optB88-vdW run on Ba2GaSn6 (space group Fm-3m), Si replacing Ga, 1 out of 4 finished: DOS within ~0.4 eV of E_F = 0.514 states/eV per atom
rev-vdW-DF2 run on HfV3Al2C2 (space group P3m1) finished: DOS within ~0.4 eV of E_F = 0.531 states/eV per atom
r2SCAN run on purple gold (AuAl2), Fe replacing Al, 1 out of 16 finished: DOS within ~0.4 eV of E_F = 0.324 states/eV per atom, spin polarization P close to the Fermi level = -5.77 %, cell spin magnetic moment = 2.984 μ_B, largest single-site spin moment (m_max) = 3.325 μ_B
HISS run on V5S4 (space group I4/m) finished: DOS within ~0.4 eV of E_F = 0.316 states/eV per atom
rev-vdW-DF2 run on Co3Si (space group P63/mmc), Sb substituting for Si, 1 in 6 finished: DOS within ~0.4 eV of E_F = 1.351 states/eV per atom
OFR2 run on TaSi2 (tantalum disilicide) (space group P3212), vanadium replacing Si, 1 out of 18 finished: DOS within ~0.4 eV of E_F = 0.344 states/eV per atom
optPBE-vdW run on ordered CoGa0.25Al0.75 (space group Pmmm), neutral Co vacancy (next to 4 Al and 4 Ga), supercell size: 32 atoms finished: DOS within ~0.4 eV of E_F = 0.481 states/eV per atom
HSE06 run on Co3Cu3S8 (space group R-3m), neutral Co vacancy, 28-atom cell finished: DOS within ~0.4 eV of E_F = 0.320 states/eV per atom
optB88-vdW run on Y2CuGa (space group P4/mmm) finished: DOS within ~0.4 eV of E_F = 0.745 states/eV per atom
PBEsol run on Pd5Au2Cu (space group Pbam), neutral Pd vacancy (site 1 of 3), supercell size: 32 atoms finished: DOS within ~0.4 eV of E_F = 1.121 states/eV per atom
r2SCAN+rVV10 run on Y2IrRh3Ge4 (space group C222), Si replacing Ge (next to 1 Ge and 4 Rh), 1 out of 12 finished: DOS within ~0.4 eV of E_F = 0.425 states/eV per atom
r2SCAN run on PdAl5 (space group I4/mcm), Ga replacing Al (9-fold site), 1 out of 40 finished: DOS within ~0.4 eV of E_F = 0.248 states/eV per atom